Y2Rh4Ge3Sb in P-4m2, No. 115 | r²SCAN | interband part of Im ε(ω) at a photon energy of 0.5 eV: 50 | interband part of Im ε(ω) at a photon energy of 0.75 eV: 50 | interband part of Im ε(ω) at a photon energy of 1 eV: 36 | interband part of Im ε(ω) at a photon energy of 1.25 eV: 31 | interband part of Im ε(ω) at a photon energy of 1.5 eV: 20 | interband part of Im ε(ω) at a photon energy of 2 eV: 15
MgGa2GeO6 in C2/c, No. 15 | r²SCAN | Ge–O nearest-neighbor distance: 1.75 Å | Ga–O nearest-neighbor distance: 1.84 Å | Mg–O nearest-neighbor distance: 2.12 Å
Ba2CuGa7 in P4mm, No. 99 | r²SCAN | plasma frequency ωp: 4.62 eV | vF,rms: 7.18 ×10⁵ m/s | product of resistivity and mean free path: 17.5 ×10⁻¹⁶ Ω m² | lowest plasma frequency ωp: 3.11 eV | highest plasma frequency ωp in any direction: 5.22 eV | electrical resistivity times electron mean free path (ρ·λ) for transport along the best axis: 13.7 ×10⁻¹⁶ Ω m²
La4RhGe in C2/c, No. 15 | r²SCAN | La 5d PDOS per atom integrated over occupied states: 2.2 | occupied La 5d band centre relative to EF: -1.59 eV | La 4f PDOS per atom integrated over occupied states: 0.2 | occupied La 4f band centre relative to EF: -1.48 eV | Rh 4d PDOS per atom integrated over occupied states: 8.2 | occupied Rh 4d band centre relative to EF: -2.77 eV
Sc2Pd in P-62m, No. 189 | r²SCAN | interband part of Im ε(ω) at a photon energy of 0.5 eV: 32 | interband part of Im ε(ω) at a photon energy of 0.75 eV: 20 | interband part of Im ε(ω) at a photon energy of 1 eV: 30 | interband part of Im ε(ω) at a photon energy of 1.25 eV: 26 | interband part of Im ε(ω) at a photon energy of 1.5 eV: 20 | interband part of Im ε(ω) at a photon energy of 2 eV: 10
Ca2LaTaO6 in Pc, No. 7 | r²SCAN | Eg (r2SCAN, no SOC): 4.56 eV
Sc2ZrSe in Cmcm, No. 63 | r²SCAN | modulus of elasticity in shear: 56.7 GPa | Young's modulus: 140 GPa | Poisson's coefficient ν: 0.24 | mass per unit volume: 5.20 g/cm³ | B: 87.9 GPa | universal elastic anisotropy (AU): 0.27
BaWN3 in P1, No. 1 | r²SCAN | formation energy from the elements: -0.75 eV/atom